First-principles data

Formula	Space group	System	Method	Remark	Highest Γ-point phonon frequency [cm-1]
RuTi3	Immm	-1% (001) biaxial strain	r²SCAN	without LO-TO splitting	293
NbN	Pm-3m	-	HSE06	without LO-TO splitting	534